{"formula": "TiSi2", "sg": "Fddd", "case": "free-standing 0.64 nm thick (001) film, with a the shortest axis and c the longest, 3 atomic layers, with 5.1 F atoms/nm² adsorbed in an ordered layer on the top face", "xc": "RPBE on rescaled r2SCAN geometries", "remark": "this method missed its lab check on elements' work functions", "(Φ_top + Φ_bottom)/2 [eV]": 4.81}
{"formula": "Cl-terminated Si(001)-(2×1) under −3.0% biaxial strain", "case": "reaction Ge (second layer) + Si (top layer) → Ge (top layer) + Si (second layer) (direct exchange between the top two layers; the two bonded atoms swap places directly, with no adatom or vacancy to help), 2.22 nm² cell", "xc": "r2SCAN+rVV10", "remark": "not checked against measurements", "E_rxn [eV]": 0.35}
{"formula": "β-Si₃N₄", "sg": "P6₃/m", "case": "Zn_Si center, charge -1, spin 1/2, about Cs symmetry, nucleus: Si with 4 N at 1.65 to 1.77 Å, 3.5 Å from the atom with the most spin, mean of 2 alike", "xc": "HSE06 hybrid DFT", "remark": "the isotropic part lacks core polarization", "weakest principal silicon-29 hyperfine coupling [MHz]": 2.95, "intermediate-magnitude principal value of the ²⁹Si hyperfine tensor [MHz]": 4.06, "largest-magnitude principal value of the ²⁹Si hyperfine tensor [MHz]": 4.19}
{"formula": "aminated monoclinic HfO2(001), with 3.8 bridging NH2 and 3.8 bridging OH per nm²", "case": "O atom (bonded to C, and to 2 Hf of the surface) of intact adsorbed acetic acid, coverage 0.95 per nm²", "xc": "HSE06 ΔSCF on r2SCAN+rVV10 geometries", "remark": "its lab check passed, but had no case like this; the surface is metastable, as it has a lower form; at best metastable, as a reacted form is lower; a bond of the surface opens", "BE(O 1s) relative to E_vac of the surface prior to adsorption (single-line experimental calibration) [eV]": 535.93, "O 1s binding energy shift relative to the substrate peak [eV]": 1.24}
{"formula": "AlH₂(CH₂CHCH₂) on the Al/Ir-terminated (110) surface of IrAl", "xc": "rev-vdW-DF2", "remark": "this method missed its lab check on binding energies; a bond is so stretched that an adsorbate may be little more than its pieces", "ΔG_ads (harmonic approximation, 200 °C, 10 Pa) [eV]": -2.41, "ΔG_ads (harmonic approximation, 300 °C, 10 Pa) [eV]": -2.15, "ΔG_ads (harmonic approximation, 400 °C, 10 Pa) [eV]": -1.89}
{"formula": "aqueous conversion of [Ru(C4H5NO4)(H2O)3]⁺ (octahedral, doublet, ligand bound by 1 amine N and 2 carboxyl O) to [Ru(C4H6NO4)(OH)(H2O)3]⁺ (octahedral, doublet, ligand bound by 1 amine N and 1 carboxyl O, protonated at carboxyl O)", "case": "balanced by liquid water; ligand, in any protonation state: L-aspartate", "xc": "LC-ωPBE-D3(BJ)/SMD//B3LYP-D4 with no outer waters", "remark": "not checked against measurements", "ΔG°(25 °C) [kJ mol⁻¹]": 31.7}
{"formula": "amorphous multicomponent oxide with In, Ga and Zn cations in a mole ratio of 1:4:1", "case": "Ga atom (neighbours O at 1.89, 1.93, 1.98 and 2.18 Å; nearest metal Ga at 2.68 Å; 5.16 Å from the defect) with the most spin in its sphere at an O vacancy holding one H (charge 0; as H on metal; the missing O was bonded to 2 Ga; nearest metals Ga at 1.8 Å, Ga at 2.5 Å, Zn at 2.7 Å, Ga at 2.8 Å and Zn at 3.0 Å)", "xc": "r2SCAN meta-GGA", "remark": "not checked against measurements; a learned potential made the glass; this method's Ga and In couplings were 30 to 70% too small in two measured radicals; the isotropic part lacks core polarization; this form is never the stable one in HSE06", "⁶⁹Ga isotropic hyperfine coupling constant [MHz]": 2707, "⁶⁹Ga hyperfine tensor eigenvalue closest to zero [MHz]": 2649, "intermediate-magnitude principal component of the gallium-69 hyperfine interaction [MHz]": 2652, "principal ⁶⁹Ga hyperfine coupling constant of largest magnitude [MHz]": 2820}
{"formula": "a-GaZnO (Ga:Zn = 1:1)", "case": "Ga atom (bonded to 4 O and 1 H; to 4 O without the defect; 2.18 Å from the defect) at interstitial H (charge -1; as H on metal; nearest metals Ga at 1.6 Å, Ga at 2.2 Å, Ga at 3.0 Å, Zn at 3.1 Å and Zn at 3.3 Å)", "xc": "HSE06 on r2SCAN geometries", "remark": "such values missed their lab check; a learned potential made the glass; usually not the lowest form at this charge", "⁷¹Ga quadrupole coupling C_Q (eQV_zz/h) [MHz]": 27.4}
{"formula": "cyclo[CH2CH2CH2CH2CHCH] adsorbed on Si-terminated tetragonal MoSi2(112)", "xc": "detailed balance with unit sticking on rev-vdW-DF2", "remark": "this method missed its lab check on binding energies", "log10 of the desorption rate constant in s⁻¹ at 200 °C": 5.1, "log10 of the desorption rate constant in s⁻¹ at 300 °C": 7.3, "log10 of the desorption rate constant in s⁻¹ at 400 °C": 8.8}
{"formula": "gaseous (di-sec-butylamino)silane (SiH3(NsBu2))", "case": "Si atom (bonded to 3 H and N), isolated molecule", "xc": "r2SCAN+rVV10", "shortest Si–H bond length [angstrom]": 1.48, "longest Si–H bond [angstrom]": 1.49, "Si-N bond distance [angstrom]": 1.72}
{"formula": "H₂* + Cl* → HCl* + H* on Cu(111)", "xc": "harmonic transition-state theory on r2SCAN+rVV10//rev-vdW-DF2", "remark": "the same calculation in rev-vdW-DF2 missed its lab check on barriers", "log10 of the forward rate coefficient in s⁻¹ per surface site at 200 °C, for unit coverages of the reactants": 0.0, "log10 of the forward rate coefficient in s⁻¹ per surface site at 300 °C, for unit coverages of the reactants": 1.7, "log10 of the forward rate coefficient in s⁻¹ per surface site at 400 °C, for unit coverages of the reactants": 2.8, "log10 of the reverse reaction rate per site in s⁻¹ at unit coverages and 300 °C": 10.8}
{"formula": "RhSi", "sg": "Pnma", "case": "(001) surface, outer planes as cut: Si/Si/Rh/Rh at depths of 0.0/0.7/1.7/2.3 Å, axes: 5.6 × 3.1 × 6.4 Å", "xc": "rev-vdW-DF2", "remark": "not checked against measurements", "surface energy per unit area (at mid-range chemical potentials) [J m-2]": 2.26, "surface energy per unit area (Si-poor limit) [J m-2]": 2.73, "surface energy per unit area (Si-rich limit) [J m-2]": 1.80}
{"formula": "hydrogen interstitial close to the amorphous Al₂O₃/amorphous In₃GaZn₂O₈ interface", "case": "2.3 Å into the amorphous Al2O3 from interface 1, bonded to 1 O at charge +1, bonded to 1 Ga + 1 In at charge -1", "xc": "TASK", "remark": "one site in one model; one charge is only metastable; its depth differs with its charge; the same calculation in HSE06 missed its lab check", "trap energy ET − EV for the +1/-1 transition, with respect to the a-In₃GaZn₂O₈ valence band [eV]": 2.47}
{"formula": "a-InGaO (In:Ga = 3:1)", "case": "Ga atom (with a share of the trapped electrons; neighbours O at 1.91, 1.94 and 2.02 Å; nearest metal In at 2.91 Å; 1.58 Å from the defect) at an O vacancy (charge 0; the missing O was bonded to 2 In and 1 Ga; nearest metals Ga at 1.6 Å, In at 2.2 Å, In at 2.6 Å, Ga at 3.0 Å and In at 3.6 Å)", "xc": "HSE06 on r2SCAN geometries", "remark": "such values missed their lab check; a learned potential made the glass", "⁷¹Ga quadrupole coupling C_Q (eQV_zz/h) [MHz]": -20.6, "asymmetry parameter η of the electric field gradient tensor": 0.80}
{"formula": "α-cristobalite SiO₂(101) surface with 4.9 single silanol groups/nm²", "case": "reaction O-SiH2I* + NH2 → O-SiHI* + NH3 (hydrogen abstraction by a radical; following O-H* + SiH2I2 → O-SiH2I* + HI; the grafted Si is bonded to one O of the surface), 1.63 nm² cell", "xc": "r2SCAN+rVV10", "remark": "no other adsorption site was searched", "vibrational zero-point contribution to the adsorption energy ΔE_ads in the pre-reaction complex [eV]": 0.09}
{"formula": "fourth intermediate in the aqueous cleavage of the Si-O bond of SiF3-OSi(NH2)3 (a cluster model of silicon oxynitride) by HF2⁻", "case": "3 further explicit waters, etchant at 1 mol/L, associative path; at this point: adduct", "xc": "ωB97M-V/SMD//B3LYP-D4", "Si-O Wiberg bond order (bond to the leaving group)": 0.69, "partial charge on the central Si from IAO population analysis [e]": 2.05, "IAO charge on the leaving O [e]": -1.02}
{"formula": "InGaZnO4 (R3m) with Hf on 11.1% of the Ga sites (1.4×10²¹ cm⁻³)", "case": "crystal with Ga and Zn in separate layers, periodic array of neutral dopants, at the undoped r2SCAN lattice, no spin-orbit coupling", "xc": "r2SCAN meta-GGA", "remark": "the same calculation in HSE06 missed its lab check", "optical effective mass along the c axis (undoped host, rigid bands, same electron concentration) [m_0]": 0.519, "m_opt,⊥c (undoped host, RBA, matched electron concentration) [m_0]": 0.444}
{"formula": "MoO₂ on Mo(321)", "xc": "rev-vdW-DF2", "shortest Mo-Mo bond length at the adsorbate/surface interface [angstrom]": 2.42, "minimum adsorbate–surface O–Mo distance [angstrom]": 2.04, "d_max(Mo-O) within the adsorbate [angstrom]": 2.02}
{"formula": "Si₄O₅N₂ layer on the (001) surface of silicon", "case": "Si atom (bonded to 1 H at 1.60 Å and 3 Si at 2.34 to 2.35 Å; bonded to the added H; 8.8 Å into the Si from the interface) at interstitial H (charge +1; 8.0 Å into the Si from the interface) in a stack", "xc": "HSE06 ΔSCF", "remark": "atoms' shifts narrowly missed their lab check; one small model of the interface; the frozen core made Si's shifts 12% too large in test molecules", "Si 2p core-level shift (CLS) referenced to the same atom in the defect-free cell [eV]": 1.10}
{"formula": "the reaction SiH2I2* → SiH2I* + I* on Si-terminated CoSi2(111)", "xc": "harmonic transition-state theory on rev-vdW-DF2", "remark": "this method missed its lab check on barriers", "log10 of the forward rate constant in s⁻¹ at 200 °C": 9.0, "log10 of the forward rate constant in s⁻¹ at 300 °C": 9.6, "log10 of the forward rate constant in s⁻¹ at 400 °C": 10.1, "log10 of the reverse reaction rate per site in s⁻¹ at unit coverages and 300 °C": -1.9, "log10 of the reactive sticking coefficient at 300 °C": -2.9}
{"formula": "YAl₃", "sg": "P6₃/mmc", "case": "Y_Al center", "xc": "r2SCAN + defect scattering theory", "remark": "not checked against measurements", "average residual resistivity per at.% over crystal directions, dilute limit [μΩ cm per at.%]": 44.7, "residual resistivity increase per at.% of defects along [100], dilute limit [μΩ cm per at.%]": 57.6, "out-of-plane (c-axis) residual resistivity per at.%, dilute limit [μΩ cm per at.%]": 18.8}
{"formula": "tetragonal Pt₂LaGe₂", "case": "r2SCAN structure", "xc": "r2SCAN+SOC + Boltzmann transport with a constant relaxation time", "remark": "the same calculation in r2SCAN missed its lab check on Hall coefficients for a constant mean free path; so anisotropic that a polycrystal's value can lie far from the mean", "weak-field ordinary Hall coefficient at 295 K with the magnetic field along the a axis [×10⁻¹⁰ m³/C]": 2.28, "initial slope dρ_H/dB of the ordinary Hall resistivity at 295 K for B ∥ c (negative if electron-like) [×10⁻¹⁰ m³/C]": -0.974, "direction-averaged ordinary low-field Hall coefficient RH at 295 K (negative for electrons) [×10⁻¹⁰ m³/C]": 1.20}
{"formula": "gas-phase dissociative ionization e⁻ + GaMe(NH2) → Ga(NH2)⁺ + CH3 + 2 e⁻", "xc": "ωB97M-V//ωB97X-D3(BJ)", "remark": "not checked against measurements", "thermodynamic threshold energy at 0 K [eV]": 9.56}
{"formula": "CHC(CH)O* dissociation to CHC(C)O* + H* at the (101̄5) surface of ruthenium", "xc": "rev-vdW-DF2", "remark": "this method missed its lab check", "transition-state energy relative to the adsorbed reactant [eV]": 0.41}
{"formula": "pseudomorphic Ta on TiN(111), with a full layer of O in the places of the next N", "xc": "RPBE", "remark": "the same calculation in r2SCAN+rVV10 missed its lab check on wetting; an idealized termination", "formation energy per atom of monolayer 1 relative to the unstrained bulk metal (negative = wetting) [eV]": 1.43, "first-monolayer wetting energy per unit area relative to the bulk metal (negative = wetting) [J m-2]": 2.97, "Eb(1 ML) = (E_slab + N E_atom − EML/slab)/N [eV]": 6.04}
{"formula": "amorphous In-Zn oxide (In:Zn = 1:1)", "case": "O atom (bonded to 3 In and 1 Zn at 2.03 to 2.23 Å), defect-free, quenched sample 1", "xc": "LAK on r2SCAN geometries", "remark": "such values missed their lab check; a learned potential made the glass", "¹⁷O quadrupolar coupling constant C_Q [MHz]": 3.02}
{"formula": "adsorbate-free Si(100) with buckled Si-Si dimers in a p(2×2) arrangement", "case": "C atom (in C6H7; bonded to H and 2 C; one of 4 alike) of reacted Pt(MeCp)Me3 (split into C8H13Pt (on Si) and CH3 (on Si)), coverage 0.85 per nm²", "xc": "r2SCAN ΔSCF on r2SCAN+rVV10 geometries", "remark": "not checked against measurements; other products may be lower", "initial-state part of the C 1s shift (relative to C bonded to H, 2 C and Pt in gaseous Pt(MeCp)Me3, 1.43, 1.43 and 2.33 Å from its heavy neighbours) [eV]": 1.01}
{"formula": "rock salt AlN with Nd on 8.33% of the cation sites", "case": "stress-free, one quasi-random Al44Nd4N48 cell", "xc": "r2SCAN+rVV10", "effective coordination number of aluminum": 5.3, "mean bond length around Al [angstrom]": 2.014, "effective coordination number of neodymium": 6.2, "mean bond length around Nd [angstrom]": 2.373, "effective coordination number of nitrogen": 5.0, "mean bond length around N [angstrom]": 2.020}
{"formula": "Mn-substituted polar orthorhombic HfO₂ with Mn on 3.12% of cation sites and 1.56% of the O sites vacant to compensate it", "case": "stress-free, one quasi-random Hf31MnO63 cell, uniform polarization reversal with the polar and spacer layers swapping roles", "xc": "HSE06 on r2SCAN+rVV10 geometries", "remark": "another path to the same state is lower", "calculated Eg (at the transition state) [eV]": 3.48}
{"formula": "the gas-phase ion-pair formation e⁻ + BF2Br → BFBr⁺ + F⁻ + e⁻", "xc": "r2SCAN-D4//ωB97X-D3(BJ)", "remark": "not checked against measurements", "thermodynamic threshold energy at 0 K [eV]": 11.56}
{"formula": "gas-phase reaction In(NMe2)3 + H2O → In(NMe2)2(OH) + HNMe2", "xc": "PBE0-D3(BJ)", "modulus of the imaginary harmonic frequency of the transition structure [cm-1]": 658, "length of the O-H bond being cleaved at the first-order saddle point [angstrom]": 1.134, "length of the In-N bond being cleaved at the first-order saddle point [angstrom]": 2.164, "length of the incipient N-H bond at the first-order saddle point [angstrom]": 1.406, "length of the incipient In-O bond at the first-order saddle point [angstrom]": 2.287}
{"formula": "isolated neutral Ne–Ba atom pair", "case": "lowest electronic state found, head-on collision, by centre-of-mass energy", "xc": "scalar-relativistic Hartree-Fock", "remark": "not checked against measurements; the basis may hold a barely bound electron too tightly", "classical turning point at 3000 eV [angstrom]": 0.3405}